PBE0-D3(BJ)//ωB97X-D3(BJ) run on gas-phase dissociative electron attachment e⁻ + GaH(OEt) → GaH + OEt⁻ (remark: not checked against measurements) finished: thermochemical threshold energy at 0 K = 0.78 eV
r2SCAN ΔSCF on r2SCAN+rVV10 geometries run on β-Si3N4(0001) (6.0 NH2/nm², 6.0 NH/nm²), surface N atom (bonded to 2 Si, and to In of the adsorbate; 1.4 Å below the adsorbate-free surface's top heavy atom) beside the adsorbed product of the step N-H* + InMe3 → N-InMe2* + CH4, adsorbed at an areal density of 0.67/nm² (remark: its lab check passed, but had no case like this; the product may have lower forms) finished: core-level N 1s binding energy (from the vacuum level of the adsorbate-free surface, calibrated to one measured line) = 399.66 eV, core-level N 1s binding-energy shift (relative to the substrate's own line) = -0.76 eV, initial-state part of the N 1s shift (relative to the substrate's own line) = -0.54 eV, final-state (screening) part of the N 1s shift (relative to the substrate's own line) = -0.22 eV